According to r2SCAN, monoclinic CaLa2F8 (calcium lanthanum fluoride) (space group C2/m) has an rms displacement of F along the a axis at 298 K of 0.117 Å, an rms displacement of F along the b axis at 298 K of 0.099 Å and an rms displacement of F along c at 298 K of 0.112 Å. According to r2SCAN, orthorhombic TlTaWO6 (thallium tantalum tungsten oxide) (space group Ima2) has an rms displacement of W along the a axis at 298 K of 0.074 Å, an rms displacement of W along the b axis at 298 K of 0.069 Å, an rms displacement of W along c at 298 K of 0.066 Å, an rms displacement of O along the a axis at 298 K of 0.090 Å, an rms displacement of O along the b axis at 298 K of 0.092 Å and an rms displacement of O along c at 298 K of 0.092 Å. According to r2SCAN, DyMoB4 (space group Pbam) has an rms displacement of Dy along the a axis at 298 K of 0.052 Å, an rms displacement of Dy along the b axis at 298 K of 0.052 Å, an rms displacement of Dy along c at 298 K of 0.050 Å, an rms displacement of Mo along the a axis at 298 K of 0.043 Å, an rms displacement of Mo along the b axis at 298 K of 0.042 Å and an rms displacement of Mo along c at 298 K of 0.044 Å. According to r2SCAN, tetragonal CsNa3Li12Ge4O16 (space group I4/m) has an rms displacement of Ge along c at 298 K of 0.075 Å, a root-mean-square displacement of germanium perpendicular to the c axis at 298 K of 0.074 Å, an rms displacement of O along c at 298 K of 0.094 Å and a root-mean-square displacement of oxygen perpendicular to the c axis at 298 K of 0.103 Å. At the r2SCAN level, Zr5Ge3 (space group P63/mcm) shows an rms displacement of Zr along c at 298 K of 0.069 Å, a root-mean-square displacement of zirconium perpendicular to the c axis at 298 K of 0.064 Å, an rms displacement of Ge along c at 298 K of 0.078 Å and a root-mean-square displacement of germanium perpendicular to the c axis at 298 K of 0.065 Å. At the r²SCAN+rVV10 level, δ-cesium lead triiodide (space group Pnma) shows an rms displacement of I along the a axis at 298 K of 0.163 Å, an rms displacement of I along the b axis at 298 K of 0.159 Å and an rms displacement of I along c at 298 K of 0.165 Å. At the r²SCAN+rVV10 level, rhombohedral Zn4TeSe3 (space group R3m) shows an rms displacement of Zn along c at 298 K of 0.115 Å, a root-mean-square displacement of zinc perpendicular to the c axis at 298 K of 0.117 Å, an rms displacement of Te along c at 298 K of 0.102 Å, a root-mean-square displacement of tellurium perpendicular to the c axis at 298 K of 0.104 Å, an rms displacement of Se along c at 298 K of 0.099 Å and a root-mean-square displacement of selenium perpendicular to the c axis at 298 K of 0.099 Å. According to r2SCAN, monoclinic silver carbonate (space group P2_1/m) has an rms displacement of Ag along the a axis at 298 K of 0.180 Å, an rms displacement of Ag along the b axis at 298 K of 0.127 Å, an rms displacement of Ag along c at 298 K of 0.137 Å, an rms displacement of C along the a axis at 298 K of 0.120 Å, an rms displacement of C along the b axis at 298 K of 0.100 Å and an rms displacement of C along c at 298 K of 0.115 Å. At the r²SCAN+rVV10 level, monoclinic C4H12Cl2FeO4 (space group P2_1/c) shows an rms displacement of Fe along the a axis at 298 K of 0.123 Å, an rms displacement of Fe along the b axis at 298 K of 0.117 Å, an rms displacement of Fe along c at 298 K of 0.126 Å, an rms displacement of H along the a axis at 298 K of 0.208 Å, an rms displacement of H along the b axis at 298 K of 0.204 Å and an rms displacement of H along c at 298 K of 0.208 Å. At the r2SCAN level, orthorhombic Ca3SnH2 (calcium tin hydride) (space group Cmcm) shows an rms displacement of H along the a axis at 298 K of 0.151 Å, an rms displacement of H along the b axis at 298 K of 0.158 Å and an rms displacement of H along c at 298 K of 0.148 Å. At the r2SCAN level, monoclinic ZnGe(PO4)2 (space group C2/m) shows an rms displacement of P along the a axis at 298 K of 0.060 Å, an rms displacement of P along the b axis at 298 K of 0.057 Å, an rms displacement of P along c at 298 K of 0.066 Å, an rms displacement of O along the a axis at 298 K of 0.078 Å, an rms displacement of O along the b axis at 298 K of 0.078 Å and an rms displacement of O along c at 298 K of 0.080 Å. According to r2SCAN, triclinic InGa3O6 (indium gallium oxide) (space group P-1) has an rms displacement of In along the a axis at 298 K of 0.057 Å, an rms displacement of In along the b axis at 298 K of 0.068 Å, an rms displacement of In along c at 298 K of 0.070 Å, an rms displacement of Ga along the a axis at 298 K of 0.062 Å, an rms displacement of Ga along the b axis at 298 K of 0.070 Å and an rms displacement of Ga along c at 298 K of 0.064 Å.